Simulation summary

single Ag atom adsorbed on Cu(110) at a biaxial strain of −3% / r2SCAN+rVV10 / distance to the closest Cu atom at the energetically most favorable site: 2.60 Å / height above the topmost atom of the clean surface at the most stable adsorption site: 1.46 Å / Bader charge at the preferred adsorption site: -0.07 e / abs(m_s) of the adatom from Hirshfeld partitioning, lowest-energy adsorption site: 0.00 Bohr magnetons